Simulation summary

When the (20-21) surface of Ti3GeN2 (space group P63/mmc) is calculated with DFT-r2SCAN, the γ_surf is 1.68 J/m^2.
We ran DFT-r2SCAN on the (31-1) facet of Ca1 Ga4 O7 (space group C2/c, No. 15) and found that its γ_surf is 1.12 J/m^2.
We ran DFT-r2SCAN on the (010) facet of B1 Fe1 Mn1 (space group C2/m, No. 12) and found that its γ_surf is 2.68 J/m^2.
We ran DFT-r2SCAN on the (10-11) surface of Bi6MgO12 (space group R-3) and found that its γ_surf is 0.14 J/m^2.
When the (010) surface of KCuScTe3 (space group Cmcm) is calculated with DFT-r2SCAN, the γ_surf is 0.25 J/m^2.
When the (10-10) surface of Hf2ZnC (space group P63/mmc) is calculated with DFT-r2SCAN, the γ_surf is 1.64 J/m^2.
When the (100) facet of Be1 Cu2 Si1 Te4 (space group I-4, No. 82) is calculated with r²SCAN+rVV10, the γ_surf is 0.79 J/m^2.
We ran DFT-r2SCAN on the (001) facet of Ag1 Al3 As2 Te2 (space group P-4m2, No. 115) and found that its γ_surf is 0.35 J/m^2.
We ran DFT-r2SCAN on the (102) surface of NaMg4Ga (space group Pmma) and found that its γ_surf is 0.56 J/m^2.
We ran DFT-r2SCAN on the (211) surface of A15 V3Pt (space group Pm-3n) and found that its γ_surf is 2.76 J/m^2.
When the (102) facet of Be2 Cu1 Ga1 Se4 (space group I-42m, No. 121) is calculated with r²SCAN+rVV10, the γ_surf is 0.63 J/m^2.
When the (111) facet of Si4 Y2 Zr3 (space group P4_12_12, No. 92) is calculated with DFT-r2SCAN, the γ_surf is 1.83 J/m^2.